| Crystal | Space group | Case | Method | Remark | Result |
|---|---|---|---|---|---|
| NiCu3Ag2 | P-3m1 | - | OFR2 | - | density of states within about 0.2 eV of the Fermi level 0.464 states/eV per atom |
| Y3CuZrS7 | P63mc | - | GGA-PBEsol | - | static dielectric constant 17.9 |
| AlSnCu | Ima2, #46 | - | GGA-PBEsol | - | density of states within about 0.4 eV of the Fermi level 0.327 states/eV per atom; highest zone-centre vibration of the computed cell 234.2 cm⁻¹; energy of mixing from Al2Cu and Sn2Cu in the I4/mcm structure 47.08 meV/atom |
| ZnSnTeO6 | P312 | on the lattice of CdSnTeO6 | r²SCAN | - | lowest optical phonon at the zone centre (negative if imaginary) -37.26 cm⁻¹; mean electronic relative permittivity 4.035; long-wavelength refractive index (mean over directions) 2.009 |
| CrGaV2O8 | C2/m, #12 | - | r²SCAN | - | formation energy -2.42 eV/atom |
| MnCuN | P4/nmm | at 12 GPa | GGA-PBEsol | - | density of states within about 0.2 eV of the Fermi level 0.395 states/eV per atom; spin polarisation near the Fermi level 13.06 %; largest spin moment on one atom 2.341 μB |
| Cs4SiCN4 | C2/m, #12 | - | r2SCAN+SOC | doubtful: it includes the strain energy of another functional's geometry | formation energy -0.38 eV/atom |
| TaMo5 | P2/m, #10 | +2% uniaxial strain along [100] | CHGNet 0.3.0 (machine-learned potential) | - | energy relative to the unstrained cell 1.816 meV/atom; uniaxial stress, positive in tension 1.791 GPa |
| PdAuZn | I4mm | +2.25% biaxial strain in the (001) plane, other dimensions held | GGA-PBEsol | - | lowest optical phonon at the zone centre (negative if imaginary) 86.88 cm⁻¹ |
| AuBiW2O8 | I-4, #82 | - | r²SCAN | - | density 9.165 g/cm³; mean distance to the nearest neighbour 1.908 Å; lattice constant a 5.335 Å; lattice constant c 11.48 Å; mean distance from the Au site to its 8 nearest neighbours 2.554 Å |
| LaSb2O4Br | P4/mmm, #123 | - | LDA | - | mean electron effective mass 0.24 m_e |
| Ba2TlIO6 | R-3, #148 | - | r²SCAN | - | formation energy -1.73 eV/atom |